DFT results

- InScAl2N4 (space group Pm): DFT-PBEsol mean distance from the Sc site to its 4 nearest neighbours 2.093 Å